First-principles data

The (100) surface of tetragonal ZnIr2Ni5 (#123) was studied in r2SCAN, where its electron work function equals 4.66 eV.
AlSiCN (P3m1) was studied in r2SCAN+rVV10, where its heat of formation equals -0.97 eV/atom.
NiAs2O6 (P-31m) was studied in r2SCAN, where its heat of formation equals -1.31 eV/atom.
The (112) surface of tetragonal Pd2RuZr2 (#139) was studied in r2SCAN, where its electron work function equals 3.98 eV.
Within r2SCAN, orthorhombic Ta6SrO16 (#38) is found to have a cell volume per atom of 12.9 Å³ per atom.
The (103) surface of tetragonal La4O4TeSe (#123) was studied in r2SCAN, where its surface energy σ equals 0.69 J/m².
Within r2SCAN+rVV10, monoclinic VKTeO5 (#14) is found to have a density of 4.16 g/cm³, an energy relative to competing phases of -18 meV atom⁻¹ and a cohesive energy of 4.87 eV/atom.
Within r2SCAN, cubic Ni16Y6Si7 (#225) is found to have a density of 6.93 g/cm³, an energy relative to competing phases of 29 meV atom⁻¹, a cohesive energy of 5.21 eV/atom and a density of states at the Fermi level of 0.69 per eV per atom.
Within r2SCAN, hexagonal Ta2Hf3Si3N (#193) is found to have a cell volume per atom of 15.3 Å³ per atom.
The (10-10) surface of YCu2Al3 (P6/mmm) was studied in r2SCAN, where its surface energy σ equals 1.33 J/m².
trigonal Ru2BiO6 (#162) was studied in r2SCAN+rVV10, where its modulus of rigidity equals 63 GPa and its Young's modulus equals 167 GPa.
monoclinic Ni8C (#12) was studied in PBEsol, where its modulus of rigidity equals 67 GPa and its Young's modulus equals 184 GPa.
trigonal K3DyAs2O8 (#164) was studied in HSE06, where its density equals 4.07 g/cm³ and its energy relative to competing phases equals 11 meV atom⁻¹.
trigonal Sc6CsTe6Se3 (#162) was studied in r2SCAN+rVV10, where its cell volume per atom equals 32.7 Å³ per atom.
rhombohedral Sn16Cu15Br (#166) was studied in r2SCAN+rVV10, where its total magnetic moment per atom equals 0.00 Bohr magnetons per atom.
hexagonal HgTa3P2S2 (#187) was studied in r2SCAN, where its calculated band gap Eg equals 0.00 eV.
Within r2SCAN, orthorhombic Mn4Fe10Si4Bi5 (#65) is found to have a total magnetic moment per atom of 1.66 Bohr magnetons per atom.
Within r2SCAN, hexagonal Mg2Li11N5 (#194) is found to have a cell volume per atom of 9.1 Å³ per atom.
anilite (Cu7S4) was studied in r2SCAN+rVV10, where its total magnetic moment per atom equals 0.00 Bohr magnetons per atom.
Within HSE06, Rb4TiO4 (C2/c) is found to have a total magnetic moment per atom of 0.00 Bohr magnetons per atom.
triclinic Ga3Ru2La2 (#2) was studied in r2SCAN, where its density equals 8.00 g/cm³, its energy relative to competing phases equals 50 meV atom⁻¹, its cohesive energy equals 4.71 eV/atom and its density of states at the Fermi level equals 0.48 per eV per atom.
Within r2SCAN+rVV10, monoclinic Be3ZnSe4 (#6) is found to have a compression modulus of 77 GPa.
Within r2SCAN+rVV10, Ba3Pd2Te (Pmmn) is found to have a heat of formation of -1.00 eV/atom.
Within r2SCAN, Y3NiSb3 (P-3m1) is found to have a total magnetic moment per atom of 0.00 Bohr magnetons per atom.